First-principles data

crystal	method	remark	reaction energy E_rxn, non-interacting separate adsorbates [eV]
elementary step Ti(NH2)I3* + H* → Ti(NH2)I2* + HI* on N/Ti-terminated TiN(100)	optB88-vdW//rev-vdW-DF2	this method puts whole depositions too far uphill	2.00
reaction (Cp)* → cyclo[CCHCHCHCH]* + H* on Si-terminated tetragonal MoSi2(112)	optB88-vdW//rev-vdW-DF2	not checked against measurements; the surface itself rearranges	-0.03